Calculations on GaSe2 (space group P1) with HSE06 yield a calculated minimum direct energy gap of 2.15 eV and a calculated band gap with SOC of 2.01 eV. With HSE06, we obtain for C18H10Cl2N4O4 (space group P-1) a calculated bandgap energy of 4.00 eV.